Simulation summary

We ran HSE06 on Zn-on-Si substitutional defect near the amorphous SiO₂/amorphous InGaZnO₄ heterointerface (0.8 Å into the amorphous SiO2 from interface 2, at a site bonded to 4 O) (remark: one site in one model; this method missed its lab check) and found that its isotropic 17O hyperfine splitting constant of the atom bearing the most spin density, in the -1 charge state is -58.8 MHz. When O interstitial near the amorphous Al₂O₃/amorphous InGaZnO₄ interface (0.9 Å into the amorphous Al2O3 from interface 2, bonded to 2 O at charge +2, bonded to 3 Al at charge -2) is calculated with HSE06 (remark: one site in one model; its depth differs with its charge; this method missed its lab check), the isotropic 17O hyperfine splitting constant of the atom bearing the most spin density, in the +1 charge state is -55.2 MHz. When interstitial O near the interface of amorphous HfO2 on monolayer MoS2 (3.7 Å into the amorphous HfO2 from interface 2, bonded to 1 Hf + 1 O at charge +1, bonded to 3 Hf at charge -2) is calculated with HSE06+D3(BJ) (remark: one site in one model; its depth differs with its charge; this method missed its lab check), the isotropic 17O hyperfine splitting constant of the atom bearing the most spin density, in the -1 charge state is -47.9 MHz.